First-principles data

Calculations on $\mathrm{Sb_{Al}}$ in wurtzite aluminum nitride ([defect] = 1×10²⁰ cm⁻³, q = -2, ignoring scattering from mobile carriers) with PBEsol (partly with r2SCAN force constants) + T-matrix and Boltzmann transport (remark: the same calculation in r2SCAN missed its lab check on dopants that give free carriers; the defect's scattering is probably a little low; from a small supercell, whose images affect the defect strongly) yield a lattice thermal conductivity perpendicular to the c axis at 300 K of 70.2 W/mK and a lattice contribution to the thermal conductivity in the c direction at 300 K of 77.8 W/mK. Calculations on one Pb interstitial in porous carbon-doped oxide (SiCOH) with a methyl-to-Si ratio of 2/3 (charge state 0, ground-state site in each structural model, averaged over models) with HSE06 on r2SCAN geometries (remark: not checked against measurements; the glass is a bond-switching model) yield a solution energy referenced to the isolated Pb atom of -0.29 eV.